Simulation summary

compound & symmetry & case & functional & remark & result \\
\hline
CsRbTeF6 & P3 & neutral F interstitial, 27-atom cell & BLYP & - & net spin moment of the cell 1 μB; largest spin moment on one atom 0.135 μB \\
Pt$_7$Cu & Fm$\bar{3}$m, cubic & Cu-site Cd, 1 in 4 & OFR2 & - & density of states within about 0.4 eV of the Fermi level 1.137 states/eV per atom \\
MoAlSb & - & (100)-cut slab, about 9 Å thick, with Tl for the outermost Al & DFT-r2SCAN & - & density of states within about 0.2 eV of the Fermi level 0.641 states/eV per atom \\
Zr$_2$IrPtSi$_2$ & Pmn2$_1$, orthorhombic & (100) surface, 3.9 Å film & PET-OMAD-S (machine-learned potential) & - & surface energy 2.35 J/m2 \\
sodium aluminum iodide & I$\bar{4}$, tetragonal & - & DFT-PBEsol & - & elastic constant C33 5.74 GPa; elastic constant C44 0.95 GPa; Poisson's ratio (Hill average) 0.419; longitudinal speed of sound in a polycrystal 1.271 km/s; transverse speed of sound in a polycrystal 0.475 km/s; elastic Debye temperature 45.06 K \\
ordered Ba$_{1.5}$Sr$_{0.5}$NiH$_4$ & Amm2, orthorhombic & - & vdW-DF3-opt2 & - & mean electron mass 0.63 m_e \\
Cu$_2$P & - & (111)-cut slab, about 12 Å thick & DFT-r2SCAN & - & density of states within about 0.2 eV of the Fermi level 0.429 states/eV per atom \\
Ga$_5$NPAs$_3$ & Cm, monoclinic & - & SG4 & doubtful: it includes the strain energy of another functional's geometry & energy of formation -0.23 eV/atom \\
CaMgAu$_4$In$_2$ & R$\bar{3}$m, rhombohedral & (11$\bar{2}$0) surface, 7.1 Å film & DFT-r2SCAN & - & work function 4.02 eV \\
La2NiAl4Ge2 & I4/mmm & (100) surface, 4.2 Å film & HISS+SOC & doubtful: it includes the strain energy of another functional's geometry & surface energy 1.20 J/m2 \\
CuI$_3$ & P$\bar{1}$, triclinic & neutral I vacancy (site 3 of 3), 32-atom cell & HSE03 & - & density of states within about 0.4 eV of the Fermi level 0.495 states/eV per atom \\
CoNi$_3$Cu$_{10}$ & C2, monoclinic & - & EAM (force field) & - & bulk modulus 130 GPa \\